DFT results

Compound & Symmetry & Functional & Remark & Density of states within about 0.4 eV of the Fermi energy [states/eV per atom] \\
\hline
AuGa & Pnma & revTPSS & doubtful: the k-mesh, or the interpolation on it, may be too coarse & 0.280 \\